Computed values

1. Pt5Se8Te2 (P3m1), P substituting for Se (site 2 of 8), 1 in 32: r²SCAN+D3(BJ) length of lattice vector a 3.799 Å, length of lattice vector c 25.61 Å, avg. dopant–NN distance (3 neighbors) 2.420 Å, relative change in volume per atom -0.243 %
2. NiB4O7 (Cmcm), Ge substituting for B (site 2 of 2), 6.25% Ge: r²SCAN length of lattice vector a 11.02 Å, cell length b 6.456 Å, length of lattice vector c 5.218 Å, avg. dopant–NN distance (4 neighbors) 1.714 Å, relative change in volume per atom 4.147 %
3. HfCo4Ga3 (#123): r²SCAN length of lattice vector a 4.041 Å, length of lattice vector c 6.064 Å, calculated density 10.45 g/cm3, ⟨dNN⟩ 2.499 Å, average distance from Co to its 14 nearest neighbors 2.694 Å
4. MgIn6Sn2 (#164): PBEsol length of lattice vector a 5.171 Å, length of lattice vector c 9.889 Å, calculated density 6.894 g/cm3, ⟨dNN⟩ 3.138 Å, minimum atomic pair distance r_min 3.078 Å
5. cubic perovskite RbMgCl3, copper at the magnesium position, site fraction 1/7: r²SCAN length of lattice vector a 4.990 Å, avg. dopant–NN distance (6 neighbors) 2.452 Å, relative change in volume per atom -0.931 %
6. CaIrO4 (P21/c), Os substituting for Ir, 1 in 4: r²SCAN length of lattice vector a 5.408 Å, cell length b 5.139 Å, length of lattice vector c 5.147 Å, avg. dopant–NN distance (6 neighbors) 1.895 Å, relative change in volume per atom 0.470 %
7. KGeTe3 (#2), strontium at the potassium position, site fraction 1/6: r²SCAN length of lattice vector a 7.353 Å, cell length b 7.656 Å, length of lattice vector c 8.059 Å, avg. dopant–NN distance (7 neighbors) 3.567 Å, relative change in volume per atom -0.455 %
8. NbAu2 (I4/mmm): r²SCAN length of lattice vector a 2.911 Å, length of lattice vector c 12.35 Å
9. CsAlCl4 (Pnma), S substituting for Cl (site 1 of 3), 1 in 32: HSE06 length of lattice vector a 11.85 Å, cell length b 7.276 Å, length of lattice vector c 9.710 Å, mean shortest interatomic distance from the doping site 2.226 Å, relative change in volume per atom 0.504 %
10. hexagonal Sb2Te, scandium at the antimony position (site 1 of 3), site fraction 1/24: r²SCAN+D3(BJ) length of lattice vector a 4.312 Å, length of lattice vector c 17.49 Å, avg. dopant–NN distance (3 neighbors) 3.006 Å, relative change in volume per atom -1.312 %
11. MnFe2Pd2Ni7 (#115): r²SCAN length of lattice vector a 3.616 Å, length of lattice vector c 10.84 Å
12. Rb2Po3 (#9), cesium at the rubidium position (site 2 of 2), site fraction 1/12: r²SCAN length of lattice vector a 8.747 Å, cell length b 12.00 Å, length of lattice vector c 8.581 Å, avg. dopant–NN distance (9 neighbors) 3.996 Å, relative change in volume per atom 1.020 %